Computed values

compound, symmetry, system, theory, remark, carbon-13 contact hyperfine coupling [MHz], anisotropic ¹³C HFC A_aniso (A∥ = A_iso + 2A_aniso) [MHz]
4H-SiC, P63mc, "interstitial O, 4H polytype, charge +1, spin 1/2, about Cs symmetry, nucleus: C with 4 Si at 1.85 to 1.90 Å, 2.78 Å from the atom with the most spin, mean of 2 alike", r²SCAN on HSE06 geometries, in a test radical the isotropic part was over 25% off the all-electron value, 20.6, 3.66